Computed values

O vacancy near the interface of monoclinic-phase HfO2(001) on an amorphous SiO2 layer, 0.2 Å into the monoclinic HfO2 from interface 1, total charge +2, reaction: H in the O vacancy + H on a nearby anion → the vacancy + H2 by r2SCAN + transition-state theory with a kT/h prefactor (remark: one path at one site in one model; the bonds that change differ from those named; may include a change elsewhere in the stack; more than one step, with one saddle converged; not checked against measurements) → log10 k_f (k_f in s⁻¹, ZPE-corrected) at 125 °C -15.8, log10 k_f (k_f in s⁻¹, ZPE-corrected) at 400 °C -3.8, log10(k_rev/s⁻¹) with zero-point energy correction at 125 °C -40.2, log10(k_rev/s⁻¹) with zero-point energy correction at 400 °C -18.3
V_O near the a-HfO2/a-InGa3Zn2O8 interface, 6.3 Å into the amorphous InGa3Zn2O8 from interface 2, total charge +2, reaction: H in the O vacancy + H on a nearby anion → the vacancy + H2 by HISS + transition-state theory with a kT/h prefactor (remark: one path at one site in one model; an end point may not be fully relaxed; may include a change elsewhere in the stack; not checked against measurements) → log10 k_f (k_f in s⁻¹, ZPE-corrected) at 125 °C -17.6, log10 k_f (k_f in s⁻¹, ZPE-corrected) at 400 °C -4.9, log10(k_rev/s⁻¹) with zero-point energy correction at 125 °C 9.7, log10(k_rev/s⁻¹) with zero-point energy correction at 400 °C 11.2
regular Si-N bond near the interface of Si3N4 on Si(001), 0.5 Å into the Si from interface 1, total charge 0, reaction: Si-N + H2 → Si-H + H-N by RPBE + transition-state theory with a kT/h prefactor (remark: one path at one site in one model; not checked against measurements) → log10 k_f (k_f in s⁻¹, ZPE-corrected) at 125 °C -4.7, log10 k_f (k_f in s⁻¹, ZPE-corrected) at 400 °C 2.7, log10(k_rev/s⁻¹) with zero-point energy correction at 125 °C -2.1, log10(k_rev/s⁻¹) with zero-point energy correction at 400 °C 4.3
V_O near the a-Al2O3/a-InGa3Zn2O8 interface, 1.3 Å into the amorphous Al2O3 from interface 2, total charge +2, reaction: H in the O vacancy + H on a nearby anion → the vacancy + H2 by HISS + transition-state theory with a kT/h prefactor (remark: one path at one site in one model; the reactants have a lower arrangement; not checked against measurements) → log10 k_f (k_f in s⁻¹, ZPE-corrected) at 125 °C 2.8, log10 k_f (k_f in s⁻¹, ZPE-corrected) at 400 °C 7.2
near-interface Si dangling bond (back bonds: 2 Si, 1 O) in HfSiO4 on Si(001), 0.6 Å into the Si from interface 2, the lower (001) face of Si against HfSiO4, total charge +1, reaction: Si-H + H in a bond of the channel → bare Si + H2 by r2SCAN + transition-state theory with a kT/h prefactor (remark: one path at one site in one model; the same calculation in HSE06 missed its lab check) → log10 k_f (k_f in s⁻¹, ZPE-corrected) at 125 °C -4.2, log10 k_f (k_f in s⁻¹, ZPE-corrected) at 400 °C 3.0, log10(k_rev/s⁻¹) with zero-point energy correction at 125 °C 4.6, log10(k_rev/s⁻¹) with zero-point energy correction at 400 °C 8.2
V_O near the a-Al2O3/a-InGaZnO4 interface, 1.2 Å into the amorphous Al2O3 from interface 1, total charge +2, reaction: H in the O vacancy + H on a nearby anion → the vacancy + H2 by HISS + transition-state theory with a kT/h prefactor (remark: one path at one site in one model; may include a change elsewhere in the stack; not checked against measurements) → log10 k_f (k_f in s⁻¹, ZPE-corrected) at 125 °C -2.0, log10 k_f (k_f in s⁻¹, ZPE-corrected) at 400 °C 4.3, log10(k_rev/s⁻¹) with zero-point energy correction at 125 °C 11.0, log10(k_rev/s⁻¹) with zero-point energy correction at 400 °C 12.0
dangling bond of Si3≡C• type near the SiO2 interface with both polar faces of 4H-SiC (model 2), 0.8 Å into the 4H-SiC from interface 2, the C face, (000-1), of 4H-SiC against SiO2, total charge 0, reaction: C• + H2 → C-H + H by r2SCAN + transition-state theory with a kT/h prefactor (remark: one path at one site in one model; the same calculation in HSE06 missed its lab check) → log10 k_f (k_f in s⁻¹, ZPE-corrected) at 125 °C 8.7, log10 k_f (k_f in s⁻¹, ZPE-corrected) at 400 °C 10.7, log10(k_rev/s⁻¹) with zero-point energy correction at 125 °C 9.5, log10(k_rev/s⁻¹) with zero-point energy correction at 400 °C 11.1
near-interface O vacancy in GeO2/Ge(001), 0.6 Å into the amorphous GeO2 from interface 1, total charge 0, reaction: Ge-Ge + H2 → Ge-H + H-Ge by r2SCAN + transition-state theory with a kT/h prefactor (remark: one path at one site in one model; the bonds that change differ from those named; may include a change elsewhere in the stack; not checked against measurements) → log10 k_f (k_f in s⁻¹, ZPE-corrected) at 125 °C 0.3, log10 k_f (k_f in s⁻¹, ZPE-corrected) at 400 °C 5.7, log10(k_rev/s⁻¹) with zero-point energy correction at 125 °C -8.4, log10(k_rev/s⁻¹) with zero-point energy correction at 400 °C 0.6